Computed values

orthorhombic Y2Mn2AlSb (Amm2), (010) facet, film thickness 7.9 Å; WC; average DOS within approximately ±0.2 eV of the Fermi level 0.847 states/eV per atom; spin polarization around the Fermi energy -39.43 %; largest atomic spin magnetic moment 3.258 μ_B
SiTe2, two-dimensional crystal; vdW-DF-C09; work function Φ 5.0 eV